Computed values

| compound | space group | system | theory | remark | energy difference ΔE relative to the ferromagnetically initialised solution [meV per Cr atom] |
|---|---|---|---|---|---|
| CrTaN$_{2}$ | P4/mmm | spins alternating (100) planes | TPSS | doubtful: it includes the strain energy of another functional's geometry | 101.8 |